Calculations on substitutional Pt paired with an interstitial F atom in diamond cubic silicon in No. 227 (total magnetic moment 1 μB for q = 0 and 0 μB for q = -1, metastable configuration at q = 0) with DD-r²SCAN (remark: such barriers missed their lab check, and real ones can be far lower) yield an electron capture barrier from Marcus theory (initial charge state 0) of 0.52 eV and a Marcus activation energy for hole capture by the defect in charge state -1 of 0.29 eV.
With HISS, we obtain for a C interstitial paired with an interstitial O atom in 4H-silicon carbide (μ$_{tot}$(q = +1) = 1 μB, μ$_{tot}$(q = 0) = 0 μB) (remark: other motions may carry the capture; such barriers missed their lab check, and real ones can be far lower) an electron capture barrier from Marcus theory (initial charge state +1) of 0.07 eV.
Calculations on a Pd substitutional on Ga in zinc-blende gallium arsenide (μ$_{tot}$(q = +1) = 2 μB, μ$_{tot}$(q = 0) = 3 μB) with HSE (remark: the spin is unsure; such barriers missed their lab check, and real ones can be far lower) yield a Marcus activation energy for hole capture by the defect in charge state 0 of 0.00 eV.